With r2SCAN+rVV10, we obtain for rubidium thallium sulfide (RbTl₃S₄) in P4/mcc, No. 124 a mass per unit volume of 6.45 g/cm3, a formation energy with respect to competing phases of 3 meV per atom and a cohesive energy per atom of 3.09 eV atom⁻¹.